Computed values

## ordinary Si-O bond near the interface of HfSiO4 with Si(001), 0.1 Å into the Si from interface 1, the upper (001) face of Si against HfSiO4, total charge 0, reaction: Si-O + HF → Si-F + H-O
RPBE results
remark: one path at one site in one model; no saddle lies above both ends; not checked against measurements
apparent reaction barrier measured from the isolated neutral site and gaseous HF: 1.87 eV